First-principles data

ZrSiN2O (space group Cm) was studied in hybrid DFT (HSE06), where its calculated electronic band gap equals 4.13 eV.